{"compound": "Cs4RbCuSb2", "space_group": "R-3m, #166", "method": "revM06", "remark": "doubtful: it includes the strain energy of another functional's geometry", "ΔE_mix vs. R-3m Cs5CuSb2 and R-3m Rb5CuSb2 [meV atom⁻¹]": 20.69}
{"compound": "Ru2NiCu", "space_group": "P4/mmm, #123", "system": "Fe(Cu) defect, 1/9 substitution", "method": "r²SCAN", "remark": "doubtful: the cells may be in different spin or electronic states, so their differences needn't come from the stated change", "total spin moment ms of the cell [μB]": 9.056}
{"compound": "SrPb3Ti4O12", "space_group": "Amm2, #38", "system": "V(O)⁰ defect (site 3 of 5), 40-atom host supercell", "method": "r²SCAN", "average nearest-neighbor outward relaxation at the defect site [angstrom]": 0.063, "greatest distance moved by any host atom [angstrom]": 0.302}
{"compound": "Cs2NaFeH6", "space_group": "P-3m1, #164", "system": "(11-20) slab, film 12.3 angstroms in thickness", "method": "PET-OMat-S (machine-learned potential)", "surface energy per unit area [J m⁻²]": 0.19}
{"compound": "Ta5Fe", "space_group": "P4/mmm, #123", "system": "(110) slab, film 9.0 angstroms in thickness", "method": "HSE", "vacuum work function [eV]": 4.74}
{"compound": "SnGe2Si5", "space_group": "Amm2, #38", "system": "Ga(Sn) defect, 1/4 substitution", "method": "GGA-PBEsol", "theoretical HOMO-LUMO energy gap ΔEHL [eV]": 0.000}
{"compound": "CoSi", "space_group": "C2/m", "method": "LDA", "average DOS within approximately ±0.4 eV of the Fermi level [states/eV per atom]": 0.572}
{"compound": "Sc2Ni2O7", "space_group": "Fd-3m, #227", "system": "Co(Ni) defect, 1/8 substitution", "method": "r²SCAN", "theoretical widest band gap in the vicinity of the Fermi level [eV]": 0.612, "theoretical HOMO-LUMO energy gap ΔEHL [eV]": 0.612}
{"compound": "Rb2ScInBr6", "space_group": "R-3, #148", "system": "V(Rb)⁰ defect, 30-atom host supercell", "method": "r²SCAN", "total spin moment ms of the cell [μB]": 1, "max. atomic spin moment ms [μB]": 0.357}
{"compound": "Mg2Ni3B", "space_group": "R-3m, #166", "system": "Au(Ni) defect, 1/12 substitution", "method": "MS-PBEl", "remark": "doubtful: it includes the strain energy of another functional's geometry", "ΔE_sub [eV]": -0.03}
{"compound": "Y4AsP2Sb", "space_group": "Cmmm", "method": "r²SCAN", "average DOS within approximately ±0.4 eV of the Fermi level [states/eV per atom]": 0.098, "ΔE_mix vs. Cmmm Y4As3Sb and Cmmm Y4P3Sb [meV atom⁻¹]": 16.33}
{"compound": "HfZrO4", "space_group": "I41md, #109", "system": "Bi(Hf) defect, 1/4 substitution", "method": "r²SCAN", "total spin moment ms of the cell [μB]": 1, "max. atomic spin moment ms [μB]": 0.154}
{"compound": "AgAlS2", "space_group": "R-3m, #166", "system": "(10-10) slab, film 10.1 angstroms in thickness", "method": "r²SCAN", "surface energy per unit area [J m⁻²]": 1.12}
{"compound": "ZrNi4In", "space_group": "F-43m, #216", "system": "Cd(In) defect, 1/4 substitution", "method": "rev-vdW-DF2", "average DOS within approximately ±0.4 eV of the Fermi level [states/eV per atom]": 0.811}
{"compound": "Zr2V3Ir", "space_group": "R-3m", "system": "Pt substituting for Ir, 25% Pt", "method": "LDA", "remark": "doubtful: the average over energy may be far from the value at the Fermi level itself, and can even change the other way", "average DOS within approximately ±0.4 eV of the Fermi level [states/eV per atom]": 0.928}
{"compound": "Cd4ZnSTe4", "space_group": "Cm, #8", "system": "Br(Te) defect (site 2 of 4), 1/12 substitution", "method": "r²SCAN", "a-axis lattice constant [angstrom]": 7.863, "b-axis lattice constant [angstrom]": 4.481, "lattice parameter c [angstrom]": 18.49, "doped-site bond distance d_avg, averaged over the 4 nearest neighbours [angstrom]": 3.013, "atomic volume change ΔΩ/Ω0 [%]": 1.445}
{"compound": "Sc5SnBi4", "space_group": "I4/m, #87", "system": "(100) slab, film 9.4 angstroms in thickness", "method": "HISS", "remark": "doubtful: it includes the strain energy of another functional's geometry", "surface energy per unit area [J m⁻²]": 0.84}
{"compound": "CoCuAl", "space_group": "P21/m, #11", "system": "(100) slab, film 3.8 angstroms in thickness", "method": "r2SCAN+rVV10", "theoretical bandgap [eV]": 0.00}
{"compound": "In6GaAlN8", "space_group": "Cm, #8", "system": "V(In)⁰ defect (site 6 of 6), 32-atom cell, μi = μi(pure element)", "method": "LDA", "remark": "doubtful: it includes the strain energy of another functional's geometry", "defect formation enthalpy ΔHf [eV]": 6.93}
{"compound": "infinite-layer SrCuO2", "space_group": "P4/mmm, #123", "method": "r²SCAN", "average DOS within approximately ±0.4 eV of the Fermi level [states/eV per atom]": 0.179}
{"compound": "In3SbS6", "space_group": "P21/m, #11", "system": "(010) slab, film 5.8 angstroms in thickness", "method": "GGA-PBEsol", "ionization potential (IP) [eV]": 5.61}
{"compound": "Ca3MgN", "space_group": "Pm-3m, #221", "system": "Pb(Mg) defect, 1/8 substitution", "method": "vdW-DF-cx", "average DOS within approximately ±0.4 eV of the Fermi level [states/eV per atom]": 0.654}
{"compound": "YPtGa2Al4", "space_group": "P4/mmm, #123", "method": "r²SCAN", "average DOS within approximately ±0.4 eV of the Fermi level [states/eV per atom]": 0.214}
{"compound": "TiCo8", "space_group": "I4/mmm", "method": "r²SCAN", "remark": "doubtful", "average DOS within approximately ±0.4 eV of the Fermi level [states/eV per atom]": 0.818, "spin polarization near the Fermi level [%]": -69.01, "max. atomic spin moment ms [μB]": 1.689}